rev-vdW-DF2 run on SiH3 adsorbed on the Cl-precovered (8.5 nm⁻²), Co/Si-terminated CoSi(100) surface, supercell area of 1.17 nm² (remark: the surface itself rearranges) finished: shortest Si-Co distance (adsorbate Si, surface Co) = 2.28 Å, shortest Si-Si bond length at the adsorbate/surface interface = 2.75 Å, shortest H-Co distance (adsorbate H, surface Co) = 1.56 Å, maximum Si-H bond length within the adsorbate = 1.70 Å
r2SCAN+rVV10 run on SiF2 adsorbed on bare Co(0001), coverage 1.19 per nm², intact (remark: a lower site may have been missed) finished: shortest adsorbate–surface Si–Co distance = 2.25 Å, largest change in silicon-fluorine bond length on adsorption = -0.003 Å
rev-vdW-DF2 run on SiCl2 adsorbed on Si-terminated CoSi2(111) finished: shortest Si-Co distance (adsorbate Si, surface Co) = 2.21 Å, shortest Si-Si bond length at the adsorbate/surface interface = 2.38 Å, adsorbate Cl–Si bond length = 2.08 Å